Calculated properties

Task: estimate the r2SCAN+D3(BJ)-ATM result for a (001) slab of Mg4VO5 (I4/m) (6.4 Å film) (remark: not the ground state).
Answer: valence band maximum below the vacuum level 1.89 eV

Q: What does DFT-LDA give for a nanosheet of Ge8S3Se3Te2 (Cm) (2 layers) (remark: doubtful)?
A: The valence band maximum below the vacuum level is 4.70 eV.

Task: estimate the HSE12 result for the (100) surface of In2STe2 (Imm2) (4.4 Å film).
Answer: valence band maximum below the vacuum level 6.23 eV

Q: What does r2SCAN+D3(BJ) give for a nanosheet of Mg2SeI2 (R-3m) (1 layer)?
A: The valence band maximum below the vacuum level is 6.43 eV.